Calculated properties

| Crystal | Symmetry | Case | Method | Remark | Result |
|---|---|---|---|---|---|
| Sn2Si3CGe4 | R3m | - | DFT (PBEsol) | doubtful | mean density of states in a window of roughly ±0.2 eV centred on E$_{F}$ 0.139 states/eV per atom |
| RuNi$_{7}$ | Im$\bar{3}$m | constrained to the Fe$_{7}$Ru lattice | DFT (PBEsol) | - | mean density of states in a window of roughly ±0.2 eV centred on E$_{F}$ 1.765 states/eV per atom; spin polarisation near the Fermi level -38.76 %; largest local spin magnetic moment μ$_{spin}$ 1.005 μB |
| Ti$_{2}$ZrNb$_{2}$N$_{5}$ | Cm | - | DFT (PBE) | - | mean density of states in a window of roughly ±0.2 eV centred on E$_{F}$ 0.402 states/eV per atom |
| Al$_{4}$NiCo$_{2}$Ir | P4/mmm | - | DFT (PBEsol) | - | mean density of states in a window of roughly ±0.2 eV centred on E$_{F}$ 0.423 states/eV per atom; spin polarisation near the Fermi level 31.08 %; largest local spin magnetic moment μ$_{spin}$ 0.395 μB |